DFT results

H interstitial defect in a low-density amorphous InGaZnO<sub>4</sub> network (4.75 g cm⁻³) (total charge +1, hydroxyl O with neighbours Ga (1.81 Å) and Zn (1.96 Å), 1.46 Å between H and the next O) was studied in r²SCAN (remark: a learned potential made the glass; this method's wavenumbers just missed their lab check), where its O-H stretching frequency in the harmonic approximation equals 2420 cm⁻¹, its O–H distance equals 1.034 angstrom and its q<sub>Bader</sub>(H) equals 0.63 e.